First-principles data

[PBEsol0] PbMn2F6 [P-31m], spins alternating (11-20) planes (remark: doubtful: it includes the strain energy of another functional's geometry): ΔE vs. FM start = 0.91 meV per Mn atom